Within r2SCAN meta-GGA, CaMgGa2 [No. 62] is found to have a zz component of the Ca electric-field-gradient tensor in its principal axis system of 1.16 ×10²¹ V/m², an asymmetry parameter of the electric field gradient at Ca of 0.17, an absolute value of eQV_zz/h at the calcium nucleus of 1.15 MHz, a highest ν_NQR(Ca) of 0.245 MHz, a zz component of the Mg electric-field-gradient tensor in its principal axis system of 1.21 ×10²¹ V/m² and an asymmetry parameter of the electric field gradient at Mg of 0.68.